{"formula": "tetragonal Nb₄Ru₅Zn", "sg": "P4/mmm, No. 123", "case": "(101) surface plane, 12.3 Å slab", "xc": "PBEsol", "density of states within about 0.2 eV of the Fermi level [states/eV per atom]": 0.627}
{"formula": "tetragonal HfTi₂Si₂", "sg": "P4/mbm, No. 127", "case": "(100) surface plane, 10.3 Å slab", "xc": "HSE12s", "density of states within about 0.2 eV of the Fermi level [states/eV per atom]": 0.655}